Simulation summary

MgGa2GeN4 (I-42m), Ce on Mg's site, in the growth that favours it most
functional: r2SCAN with HSE06 band edges
remark: further charges may be stable
formation energy with Fermi level at valence band top (charge +1): 0.29 eV

Nb2S9 (P-1), As on S's site, site 2i at 0.01 0.58 0.79, in the growth that favours it most
functional: r2SCAN+rVV10 with HSE06 band edges
remark: further charges may be stable
formation energy with Fermi level at valence band top (charge +1): 0.97 eV

clinopyroxene MgGeO3 (C2/c), Al on Ge's site, in the growth that favours it most
functional: r2SCAN with HSE06 band edges
formation energy with Fermi level at valence band top (charge +1): 2.86 eV
formation energy with Fermi level at valence band top (charge 0): 1.87 eV
formation energy with Fermi level at valence band top (charge -1): 3.25 eV

monoclinic AlNbO4 (C2/m), Ti on Nb's site, in the growth that favours it most
functional: r2SCAN with HSE06 band edges
formation energy with Fermi level at valence band top (charge +2): -0.22 eV
formation energy with Fermi level at valence band top (charge 0): 1.91 eV
formation energy with Fermi level at valence band top (charge -1): 3.24 eV